Computed values

Compound	Case	Method	Remark	Mean bond length of Nb [Å]
tetragonal polymorph of HfO$_2$ (P42/nmc) with 6.25% of its cation sites taken by Al and 6.25% by Nb	Hf$_{28}$Al$_2$Nb$_2$O$_{64}$ SQS supercell, one configuration, matched to the polar phase's (001) plane at +2% biaxial strain, own lowest-energy orientation	r²SCAN+rVV10	the tetragonal cell is distorted, and is tetragonal only on average	1.992